Calculated properties

Crystal; Symmetry; System; Theory; Remark; Result
orthorhombic PtRhO₄; Cmmm, no. 65; (010) surface plane, 9.6 Å film; PBE; -; density of states N(E) averaged over approximately E_F ± 0.2 eV 0.580 states/eV per atom
tetragonal Re₂Ta; I4/mmm, no. 139; -; PBEsol; -; "density of states N(E) averaged over approximately E_F ± 0.2 eV 0.670 states/eV per atom; average band velocity magnitude at E_F 6.389 10⁵ m/s"
cubic Al₁₂Mo; Im3̄, no. 204; (001) surface plane, 11.3 Å film; PBEsol; -; density of states N(E) averaged over approximately E_F ± 0.2 eV 0.452 states/eV per atom
monoclinic Al₄Co₃; C2/m, no. 12; (001) surface plane, 4.5 Å film; PBEsol; -; density of states N(E) averaged over approximately E_F ± 0.2 eV 1.060 states/eV per atom
HfZrSi2; Pmc21; (010) surface, 10.5 Å film; PBEsol; -; density of states N(E) averaged over approximately E_F ± 0.2 eV 0.649 states/eV per atom
monoclinic carborundum; Cm, no. 8; (010) surface plane, 4.2 Å film; PBE; -; density of states N(E) averaged over approximately E_F ± 0.2 eV 0.195 states/eV per atom
L12 trinickel silicide; -; (111) surface plane, 6.0 Å film; PBE; -; density of states N(E) averaged over approximately E_F ± 0.2 eV 1.030 states/eV per atom
ZrTiN2; P4/mmm; -; r²SCAN; -; "density of states N(E) averaged over approximately E_F ± 0.2 eV 0.419 states/eV per atom; average band velocity magnitude at E_F 7.302 10⁵ m/s"
monoclinic Hf₂SSe₂Te; Pm, no. 6; -; PBE+D3(BJ); doubtful; density of states N(E) averaged over approximately E_F ± 0.2 eV 0.099 states/eV per atom
orthorhombic NbTa₂TiO₈; Imm2, no. 44; (010) surface plane, 6.9 Å film; r²SCAN; -; "density of states N(E) averaged over approximately E_F ± 0.2 eV 0.248 states/eV per atom; spin polarisation in the vicinity of the Fermi level 10.94 %"
tetragonal Nb₅Te₄; I4/m, no. 87; (001) surface plane, 5.4 Å film; r²SCAN; -; density of states N(E) averaged over approximately E_F ± 0.2 eV 0.705 states/eV per atom
PbBi; -; (001) film, about 13 Å thick, with Sn for the outermost Pb; PBEsol; doubtful; density of states N(E) averaged over approximately E_F ± 0.2 eV 0.619 states/eV per atom
alpha-zirconium; P6₃/mmc, no. 194; (0001) surface plane, 15.4 Å film; PBEsol; -; density of states N(E) averaged over approximately E_F ± 0.2 eV 1.294 states/eV per atom
CrFe2; P-3m1; (10-10) surface, 13.7 Å film; RPBE; doubtful; "density of states N(E) averaged over approximately E_F ± 0.2 eV 1.022 states/eV per atom; spin polarisation in the vicinity of the Fermi level 9.68 %; maximum local spin moment 2.355 μ_B"
Al2NP; R-3m; (10-10) surface, 4.6 Å film; revPBE; doubtful: the k-mesh, or the interpolation on it, may be too coarse; density of states N(E) averaged over approximately E_F ± 0.2 eV 0.309 states/eV per atom
trigonal Sn₂CuCo; P3̄m1, no. 164; (112̄0) surface plane, 6.0 Å film; LDA; -; density of states N(E) averaged over approximately E_F ± 0.2 eV 0.722 states/eV per atom